Task: estimate the B3LYP-D4/C-PCM result for the second transition state in the aqueous cleavage of the Zn-Se bond of Zn(OH)(H2O)2-SeH (a cluster model of ZnSe) by HCl (3 further explicit waters, etchant at 1 mol/L, its parts already together, a path on which the metal first binds the new group; at this point: Zn-Se breaks).
Answer: Zn-Se distance (bond to the leaving group) 3.347 Å and magnitude of the imaginary frequency 81 cm-1